Calculated properties

formula	space group	case	theory	remark	result
orthorhombic hafnium zirconium titanium silicide (HfZr₂TiSi₈)	Amm2, #38	neutral Hf antisite on the Zr site (Hf(Zr)), simulation box of 36 atoms	r2SCAN	-	average DOS within approximately ±0.4 eV of the Fermi level 0.254 states/eV per atom
monoclinic Rb₂Si₂Se₅	C2/c, #15	neutral Se vacancy (V(Se)) (site 3 of 6), 36-site supercell, all Δμ = 0 relative to the elemental phases	MACE-MPA-0 (machine-learned potential)	-	energy of formation 1.32 eV
HfAuAg	P4/nmm	Ga substituting for Au, 1 in 8	PET-OMat-S (machine-learned potential)	-	substitutional energy 0.58 eV
tetragonal OsCs₂Cl₅Br(100) slab	I4mm, #107	film thickness 7.3 Å	PBEsol	-	vacuum work function 5.16 eV
tetragonal SnGeSi₂O₈	P4̄, #81	neutral Sn antisite on the Si site (Sn(Si)), simulation box of 24 atoms	HSE06	-	average outward displacement of the defect's nearest neighbors 0.303 Å; greatest distance moved by any host atom 0.324 Å
tetragonal GaBAs₂	I4̄2d, #122	neutral As vacancy (V(As)), 64-site supercell, all Δμ = 0 relative to the elemental phases	r2SCAN	-	energy of formation 3.75 eV
tetragonal barium iridium germanide (BaIr₄Ge₆)	I4̄2m, #121	(001) surface, film thickness 13.4 Å	HSE12	-	vacuum work function 3.98 eV
orthorhombic yttrium nickel germanide (YNiGe)	Pnma, #62	neutral B at an interstitial site (Bᵢ), 24-site supercell, all Δμ = 0 relative to the elemental phases	PET-OMat-S (machine-learned potential)	-	energy of formation 1.10 eV
L12 Pd₃V	-	Sn atom occupying a Pd lattice site (Sn(Pd)), sublattice concentration 1/24	r2SCAN	not the ground state	largest local spin magnetic moment μ_spin 1.923 Bohr magnetons
hexagonal titanium molybdenum boride (TiMoB₄)	P6/mmm, #191	O atom occupying a B lattice site (O(B)), sublattice concentration 1/16	r2SCAN	-	substitutional energy 1.05 eV
rhombohedral Sc₂AsPO₆	R3m, #160	-	PBEsol	-	cell volume per atom 14.3 Å³ per atom
rhombohedral Sc₂MgGeO₆	R3, #146	Y atom occupying a Sc lattice site (Y(Sc)) (site 1 of 2), sublattice concentration 1/14	evGW0@PBEsol	-	calculated width of the largest electronic gap close to EF 6.816 eV; calculated gap between the highest occupied and lowest unoccupied levels 6.816 eV